Simulation summary

crystal	symmetry	functional	result
YOs3O9	P21/m	DFT-r2SCAN	formation energy -1.67 eV atom⁻¹
monoclinic Sr₂BiCrO₆	C2/m	r2SCAN+U shifted to the HSE06 gap	b-axis refractive index at 589 nm 2.36; n(589 nm) at 4° from c 2.40; n (λ = 589 nm, E nearly ⊥ bc) 2.45
Zr2VAgN	P4/mmm	DFT-r2SCAN	mean imaginary part of the interband dielectric function from 800 to 2500 nm 25
monoclinic Na₂CrHf₂S₆	C2/m	DFT-r2SCAN	calculated Eg 0.38 eV
orthorhombic CaPdSb	Pnma	DFT-r2SCAN	Ca 3d partial density of states at the Fermi level per eV per Ca atom 0.30; Pd 4d partial density of states at the Fermi level per eV per Pd atom 0.35; Sb 5s partial density of states at the Fermi level per eV per Sb atom 0.024; Sb 5p partial density of states at the Fermi level per eV per Sb atom 0.61
tetragonal DyMn₂Si₂	I4/mmm	DFT-r2SCAN	imaginary part of the interband dielectric function at 0.5 eV 27; imaginary part of the interband dielectric function at 0.75 eV 32; imaginary part of the interband dielectric function at 1 eV 29; imaginary part of the interband dielectric function at 1.25 eV 23; imaginary part of the interband dielectric function at 1.5 eV 22; imaginary part of the interband dielectric function at 2 eV 17
hexagonal Zr₅NiSb₃	P6₃/mcm	DFT-r2SCAN	imaginary part of the interband dielectric function at 3 eV 14; imaginary part of the interband dielectric function at 5 eV 11
Sc4C2BiP	P-6m2	DFT-r2SCAN	colour parameter L* 73; CIELAB a* -6; CIELAB yellow-blue coordinate b* -1; chroma C* 6
tetragonal V₂RhPd	P4/mmm	DFT-r2SCAN	400–700 nm absorption cross section per volume of a sphere in water in the small-particle limit 9.7 μm²/μm³; 700–1350 nm absorption cross section per volume of a sphere in water in the small-particle limit 3.2 μm²/μm³
rhombohedral CsIn₂AcBr₆	R3	r2SCAN+rVV10	ΔE(VB1–VB2) 0.38 eV
monoclinic Sr₂Ca₂Ni₃C₅	C2/m	DFT-r2SCAN	Ni 3d orbital occupancy per atom 8.8; occupied Ni 3d band center relative to the Fermi level -2.12 eV; C 2p orbital occupancy per atom 3.5; occupied C 2p band center relative to the Fermi level -4.86 eV
trigonal SrMgAg₂Al₂	P3̄m1	DFT-r2SCAN	400–700 nm absorption cross section per volume of a sphere in water in the small-particle limit 16 μm²/μm³; 700–1350 nm absorption cross section per volume of a sphere in water in the small-particle limit 4.2 μm²/μm³